With DFT-r2SCAN, we obtain for wurtzite Al0.67Sc0.33N with Hf on 8.33% of the cation sites and C on 8.33% of the anion sites (stress-free, one quasi-random Al28Sc16Hf4C4N44 cell) (remark: not checked against measurements) a lattice constant a of 3.340 Å and a lattice constant c of 4.948 Å.
With DFT-PBEsol, we obtain for perovskite KTaO3 ((110) film at 0% biaxial strain, space group Pm-3m, pseudocubic axes a ≤ b) (remark: not checked against measurements) a lattice constant a of 3.987 Å, a lattice constant b of 3.987 Å, a lattice constant c of 3.987 Å, a volume per formula unit of 63.36 Å³ and a mean bond angle at the anions that join octahedra of 180.0 degrees.